First-principles data

Ca3PClIBr in Pmmm, No. 47
functional: r²SCAN
remark: doubtful: the cell and its end members may not have kept one structure
energy of mixing from Ca3PClBr2 and Ca3PClI2 in the P4/mmm structure: 4.165 meV/atom